Computed values

RaBe2P2 (space group I4/mmm); PET-MAD-S 1.6 (machine-learned potential); lowest optical phonon at the zone centre (negative if imaginary): 88.49 cm⁻¹
Hf2ZrCoCu2Al3 (space group Amm2); PET-OMat-S (machine-learned potential); lowest optical phonon at the zone centre (negative if imaginary): 100.9 cm⁻¹
Nb6Ru7 (space group R-3m); SevenNet-l3i5 (machine-learned potential); lowest optical phonon at the zone centre (negative if imaginary): -40.74 cm⁻¹
VRuIrGa (space group F-43m); DFT-PBEsol; lowest optical phonon at the zone centre (negative if imaginary): 179.4 cm⁻¹
BaSrPtGe (space group R3m); DFT-PBEsol; lowest optical phonon at the zone centre (negative if imaginary): 66.37 cm⁻¹
MnAu2Ag (space group I-4m2); SevenNet-l3i5 (machine-learned potential); lowest optical phonon at the zone centre (negative if imaginary): 60.83 cm⁻¹
Co3Pt2NiSi3 (space group P3m1); DFT-r2SCAN; lowest optical phonon at the zone centre (negative if imaginary): 83.73 cm⁻¹
BeZn4S3Te2 (space group R3m); DFT-PBEsol; lowest optical phonon at the zone centre (negative if imaginary): 33.05 cm⁻¹
CdSnGe2O6 (space group C2/c); MACE-MPA-0 (machine-learned potential); lowest optical phonon at the zone centre (negative if imaginary): 28.90 cm⁻¹
MnIr2Ni6 (space group P-1); PET-OMat-S (machine-learned potential) (remark: not the ground state); lowest optical phonon at the zone centre (negative if imaginary): 112.2 cm⁻¹
Pd6AlSn2 (space group P-62m); DFT-PBEsol; lowest optical phonon at the zone centre (negative if imaginary): 81.15 cm⁻¹
zinc tantalate (space group Imm2); DFT-PBEsol; lowest optical phonon at the zone centre (negative if imaginary): 88.36 cm⁻¹